We ran r2SCAN on FeSbTe in P2/m and found that its net magnetization is 0.06 μB per atom.

When La6CoIrSn2 intermetallic in C2/m is calculated with r2SCAN, the 5d-projected electron count per La site in the occupied bands is 2.1, the centre of gravity of the occupied La 5d states with respect to the Fermi energy is -2.03 eV, the 4f-projected electron count per La site in the occupied bands is 0.2, the centre of gravity of the occupied La 4f states with respect to the Fermi energy is -1.68 eV, the 3d-projected electron count per Co site in the occupied bands is 7.9 and the centre of gravity of the occupied Co 3d states with respect to the Fermi energy is -2.10 eV.

We ran r2SCAN on yttrium palladium silicide (Y2Pd2Si3) in Cmcm and found that its incompressibility is 125 GPa.

When zinc selenide in Fm-3m is calculated with r2SCAN, the N(E_F) is 0.23 per eV per atom.

We ran r2SCAN on CuLaBN in P4/nmm and found that its absorption cross section per particle volume (C_abs/V) for a small sphere immersed in water, 400 to 700 nm is 31 μm²/μm³ and its absorption cross section per particle volume (C_abs/V) for a small sphere immersed in water, 700 to 1350 nm is 8.1 μm²/μm³.

We ran r2SCAN on CoNi2Pt6 intermetallic in P-1 and found that its 3d-projected electron count per Co site in the occupied bands is 7.6, its centre of gravity of the occupied Co 3d states with respect to the Fermi energy is -2.76 eV, its 3d-projected electron count per Ni site in the occupied bands is 8.7, its centre of gravity of the occupied Ni 3d states with respect to the Fermi energy is -2.12 eV, its 5d-projected electron count per Pt site in the occupied bands is 9.0 and its centre of gravity of the occupied Pt 5d states with respect to the Fermi energy is -3.63 eV.

We ran r²SCAN+rVV10 on cesium calcium magnesium chloride (Cs3Ca2MgCl9) in P-3m1 and found that its energy offset between the first and second valence bands is 0.00 eV.

We ran r2SCAN on V2CrRu intermetallic in P4/mmm and found that its interband ε_2 at 0.5 eV is 32, its interband ε_2 at 0.75 eV is 28, its interband ε_2 at 1 eV is 31, its interband ε_2 at 1.25 eV is 33, its interband ε_2 at 1.5 eV is 29 and its interband ε_2 at 2 eV is 38.

When lanthanum copper zinc silicide (La2CuZnSi2) in P-6m2 is calculated with r2SCAN, the average interband dielectric loss factor ε″ over the 800–2500 nm band is 18.

When aluminum silicide (Al4Si) in I4/m is calculated with r2SCAN, the shear elastic modulus is 27.1 GPa, the Young's modulus (Y) is 74.1 GPa, the Poisson's ratio σ is 0.36, the density is 2.93 g/cm³, the bulk modulus of elasticity is 91.2 GPa and the universal anisotropy index (5G_V/G_R + K_V/K_R − 6) is 1.3.

When hafnium vanadium gallium nitride (Hf2V4Ga3N3) in C2/c is calculated with r2SCAN, the average volume per atom is 12.8 Å^3/atom.

We ran r2SCAN on magnesium iron ruthenium carbide (MgFe2RuC) in P4/mmm and found that its average Mg Bader charge is 1.58 e, its average Fe Bader charge is 0.22 e, its average Ru Bader charge is -0.65 e and its average C Bader charge is -1.37 e.

We ran r²SCAN+rVV10 on C34H24N6O10Zn2 in P-1 and found that its shear elastic modulus is 5.3 GPa, its Young's modulus (Y) is 14.5 GPa, its Poisson's ratio σ is 0.37, its density is 1.79 g/cm³, its bulk modulus of elasticity is 14.3 GPa and its universal anisotropy index (5G_V/G_R + K_V/K_R − 6) is 9.7.

We ran r²SCAN+U on zinc nickel rhodium oxide (ZnNiRhO4) in Imma and found that its N(E_F) is 0.37 per eV per atom.

We ran r2SCAN on Ti4AgZn5 intermetallic in P4/mmm and found that its elastic constant C11 is 197 GPa, its elastic constant C12 is 55.9 GPa, its elastic constant C13 is 88.8 GPa, its elastic constant C33 is 163 GPa, its elastic constant C44 is 92.6 GPa and its elastic constant C66 is 38.8 GPa.

When Sc3Cu4Ga7 intermetallic in C2/m is calculated with r2SCAN (remark: metallic, and in good metals electrons carry most of the heat), the bulk-to-shear modulus ratio is 1.71, the longitudinal sound velocity is 5.34 km s⁻¹, the transverse wave speed c_T is 3.06 km s⁻¹, the Debye-averaged speed of sound is 3.40 km s⁻¹, the T_D is 404 K and the minimum lattice contribution to the thermal conductivity is 1.0 W m⁻¹ K⁻¹.

When cesium cadmium zinc chloride (CsCdZnCl5) in C2/c is calculated with r²SCAN+rVV10 shifted to the HSE06 gap, the direct-transition absorption onset at α = 1 × 10⁴ cm⁻¹ is 4.89 eV, the calculated absorption onset energy minus bandgap is 0.15 eV, the direct-transition absorption onset at α = 10 × 10⁴ cm⁻¹ is 5.56 eV, the α_dir(589 nm) is 0.00 per μm and the ideal PCE at 0.5 μm absorber thickness (direct transitions only) is 0.0 %.

When Sr2CuO2F2 in I4/mmm is calculated with r²SCAN+U, the largest local spin moment inside an integration sphere is 0.58 μ_B.

We ran r2SCAN on Mn2Ni5Ga in I4/mmm and found that its formation energy from the elements is -0.26 eV per atom.

We ran r2SCAN on Ti4SnC3 in P63/mmc and found that its reflection dip wavelength λ_dip is 450 nm and its reflectance R(λ_dip) is 45 %.

When LaNi4CuGa2 intermetallic in R-3m is calculated with r2SCAN, the lightness in the CIE L*a*b* color space is 83, the color coordinate a* is -2, the b* is 8 and the metric chroma C*_ab is 9.

When NaMg4P3 in R-3m is calculated with r2SCAN, the energy offset between the first and second valence bands is 0.00 eV.

We ran HSE06 on Ba4TiSb4 in P42/nmc and found that its calculated band gap E_g is 1.09 eV.

When LiRbSiAs2 in C2/m is calculated with r²SCAN+rVV10, the average Rb Bader charge is 0.77 e, the average Li Bader charge is 0.86 e, the average Si Bader charge is 1.05 e and the average As Bader charge is -1.34 e.